We ran r²SCAN on Ca2Te3O8 (C2/c) and found that its K/μ is 1.42, its P-wave velocity VP is 3.67 km/s, its speed of sound (transverse waves) is 2.21 km/s, its average elastic wave velocity vm is 2.45 km/s, its Debye temperature TD is 275 K and its κph,min is 0.64 W/(m·K). We ran r2SCAN+rVV10 on LaInBi2 (P4/mmm) and found that its CIELAB lightness L* is 78, its a* is 2, its yellowness (b*) is 2 and its metric chroma C*ab is 3. We ran GW (G₀W₀@r2SCAN) on SrCaSi2P4 (I-4) and found that its computed energy band gap is 2.31 eV. When YPd4Sn (Pbam) is calculated with r²SCAN, the mean Bader effective charge QB of Y is 1.82 e, the mean Bader effective charge QB of Pd is -0.58 e and the mean Bader effective charge QB of Sn is 0.50 e. We ran r2SCAN+U shifted to the HSE06 gap on sarcopside Fe3(PO4)2 (P21/c) and found that its direct optical absorption onset E_onset at 1 μm⁻¹ is 3.97 eV, its computed energy difference ΔE (absorption onset minus band gap) is 0.04 eV, its direct optical absorption onset E_onset at 10 μm⁻¹ is 6.09 eV, its α_dir(589 nm) is 0.00 per μm and its theoretical maximum power conversion efficiency of a 0.5 μm thick solar cell from direct absorption is 0.0 %. When La2PdPt6B (R-3m) is calculated with r²SCAN, the real part of the dielectric constant at a wavelength of 633 nm is -0.18 and the imaginary part of the dielectric function at 633 nm is 20. When Zn2(TeO3)Cl2 (Pccn) is calculated with r2SCAN+rVV10, the NN Te–O separation is 1.88 Å, the NN Zn–O separation is 1.93 Å and the NN Zn–Cl separation is 2.22 Å. When Sr4Sn4O11 (P1) is calculated with r²SCAN, the number of 5s electrons per tin atom in filled states is 0.8, the band center ε_5s − E_VBM of occupied Sn states is -7.29 eV, the number of 5p electrons per tin atom in filled states is 1.1, the band center ε_5p − E_VBM of occupied Sn states is -5.05 eV, the number of 2p electrons per oxygen atom in filled states is 5.2 and the band center ε_2p − E_VBM of occupied O states is -3.66 eV.